{"formula": "amorphous Ga-Zn oxide (Ga:Zn = 1:5)", "case": "Zn atom (bonded to 4 O at 1.96 to 2.04 Å) (the lower in coupling of 2 such), defect-free, quenched sample 5", "xc": "HSE06 on r²SCAN geometries", "remark": "such values missed their lab check; a learned potential made the glass", "nuclear quadrupole coupling constant C_Q of ⁶⁷Zn [MHz]": 25.8}
{"formula": "a-GaZnO (Ga:Zn = 1:2)", "case": "Zn atom (bonded to 4 O; 2.54 Å from the defect) at interstitial H (charge -1; as a hydroxyl; nearest metals Zn at 2.4 Å, Zn at 2.5 Å, Ga at 2.6 Å, Zn at 2.7 Å and Ga at 3.2 Å)", "xc": "LAK on r²SCAN geometries", "remark": "such values missed their lab check; a learned potential made the glass; the structure isn't a minimum in HSE06; metals trap two of the electrons, and in HSE06 such forms are almost never as stable as charge +1; includes a lasting rearrangement of the glass", "nuclear quadrupole coupling constant C_Q of ⁶⁷Zn [MHz]": -34.1}
{"formula": "amorphous indium gallium zinc oxide with an atomic ratio of In:Ga:Zn = 1:3:6", "case": "Zn atom (bonded to 4 O; 3.62 Å from the defect) at interstitial H (charge -1; as a hydroxyl; nearest metals Zn at 2.6 Å, Zn at 2.7 Å, Zn at 2.9 Å, Ga at 3.0 Å and In at 3.2 Å)", "xc": "r²SCAN", "remark": "such values missed their lab check; a learned potential made the glass; it may ionize in a larger cell; metals trap two of the electrons, and in HSE06 such forms are almost never as stable as charge +1", "nuclear quadrupole coupling constant C_Q of ⁶⁷Zn [MHz]": 10.7, "EFG asymmetry parameter η": 0.44}
{"formula": "a-InZnO (In:Zn = 1:5)", "case": "Zn atom (bonded to 4 O; 3.85 Å from the defect) at interstitial H (charge +1; as a hydroxyl; nearest metals Zn at 2.4 Å, Zn at 2.4 Å, Zn at 2.5 Å, In at 2.7 Å and Zn at 2.7 Å)", "xc": "r²SCAN", "remark": "such values missed their lab check; a learned potential made the glass", "nuclear quadrupole coupling constant C_Q of ⁶⁷Zn [MHz]": -9.3, "EFG asymmetry parameter η": 0.84}
{"formula": "a-GaZnO (Ga:Zn = 1:1)", "case": "Zn atom (neighbours O at 1.91, 1.94, 1.98 and 2.14 Å; nearest metal Ga at 2.76 Å; 2.2 Å from the defect) at interstitial H (charge +1; as a hydroxyl; nearest metals Zn at 2.2 Å, Zn at 2.5 Å, Ga at 2.7 Å, Zn at 2.7 Å and Ga at 2.8 Å)", "xc": "r²SCAN", "remark": "such values missed their lab check; a learned potential made the glass; includes a lasting rearrangement of the glass", "nuclear quadrupole coupling constant C_Q of ⁶⁷Zn [MHz]": 26.8, "EFG asymmetry parameter η": 0.83}
{"formula": "amorphous In-Zn oxide (In:Zn = 1:2)", "case": "Zn atom (bonded to 4 O at 1.92 to 2.04 Å) (the lower in coupling of 2 such), defect-free, quenched sample 7", "xc": "HSE06 on r²SCAN geometries", "remark": "such values missed their lab check; a learned potential made the glass", "nuclear quadrupole coupling constant C_Q of ⁶⁷Zn [MHz]": 9.5}